First-principles data

| Formula | Space group | System | Theory | Remark | Result |
|---|---|---|---|---|---|
| NaLuS2 (sodium lutetium sulfide) | R-3m, no. 166 | +1.2% shear deformation between [1-100] and [11-20] | PBE | - | ⟨d_NN⟩ 2.747 Å; shortest S nearest-neighbour distance 2.695 Å; longest center-to-vertex distance in the S coordination polyhedron 2.928 Å |
| rutile niobium dioxide | - | - | LDA | - | N(E) within ~0.2 eV of E_F 0.533 states/eV per atom |
| La2Ni5Cu5 | Amm2, no. 38 | (001) plane strained biaxially by -4.5%, remaining dimensions unchanged | PET-OMat-S (machine-learned potential) | - | E_strain 57.18 meV atom⁻¹; average in-plane stress (σ_xx + σ_yy)/2 (tensile > 0) -15.54 GPa |
| Cs2PtAuF6 | Fm-3m, no. 225 | - | PBE | - | calculated VBM–CBM gap 0.00 eV |
| AgAlB4C4 | P2/m, no. 10 | - | PET-MAD-S 1.6 (machine-learned potential) | - | volume 9.6 Å^3/atom |
| gamma′-Fe4C | Pm-3m, no. 221 | - | PBE | - | compression modulus 221 GPa |
| CdI2-type platinum diselenide | - | (0001) plane strained biaxially by -3%, remaining dimensions unchanged | PBE+D3(BJ) | without LO-TO splitting | top zone-centre optical mode 227 cm⁻¹ |
| SnSi3C4 | Amm2 | +0.8% uniaxial strain along [100] | HSE06@PBE | - | calculated VBM–CBM gap 1.77 eV |